an optimally tuned hybrid (PBE-based, with a spin-orbit correction) predicts that MoMgSeO6 (No. 18) has a computed Eg^dir − Eg (optimally tuned hybrid) of 0.04 eV.
r2SCAN+U, with HSE06's ε∞ predicts that iron(III) niobate (FeNbO4) (No. 14) has a maximum zone-center phonon frequency with LO-TO splitting of 839 1/cm.
HSEsol predicts that AlSi2ON3 (No. 176) has a V/N of 10.6 A^3/atom.
Boltzmann equation in r2SCAN predicts that YAG (YAG) (No. 230) (temperature: 600) has an average κL (r2SCAN, 600 K) of 5.1 W/(m K), a lowest directional κL at 600 K (r2SCAN, phonon BTE) of 5.09 W/(m K), a ratio of largest to smallest principal lattice thermal conductivity at 600 K from the phonon Boltzmann equation at the r²SCAN level of 1.00, a mean phonon Γ/ω at 600 K (r2SCAN BTE) of 2.78 % and a proportion of κL due to wave-like phonon tunnelling at 600 K (Boltzmann equation, r2SCAN) of 27.62 %.
DFT (r2SCAN) predicts that ThPt2S4 (No. 88) has a K0 of 110 GPa.
DD-RSH-CAM gives post-perovskite magnesium metasilicate a computed band gap of 8.86 eV. Experimentally, MgSiO3 (enstatite, Pbca) has a band gap of 8.8 eV (300 K, normal-incidence specular reflectance).
r2SCAN, from the optical spectrum gives Sc2Te (No. 62) a free-carrier plasma energy of 1.50 eV.
DFT (PBEsol) gives In2NbTi2Ca (No. 123) a V/N of 20.5 A^3/atom.
strained cells' stresses (r2SCAN) predicts that GaBa3N3 (No. 14) (temperature: 900, bands: hse06, carriers: electrons, doping: 19) has a longitudinal modulus used as AMSET input of 84 GPa.
r2SCAN+rVV10 predicts that Si2B11As (Cm) has a V/N of 9.8 A^3/atom.
r2SCAN+rVV10 gives VWReSe3S3 (P63) a shear modulus of 30 GPa and a Young's modulus of elasticity of 75 GPa.
DFT (r2SCAN) predicts that a (0001)-oriented Bi2SnMg4Ca surface (No. 166) has a surface energy γ of 0.54 J m⁻².